Compound & Case & Functional & Remark & Adiabatic ionization energy [eV] \\
\hline
gaseous GeH3(SiMe3) & name: (trimethylsilyl)germane & ωB97M-V//ωB97X-D3(BJ) & not checked against measurements & 8.46 \\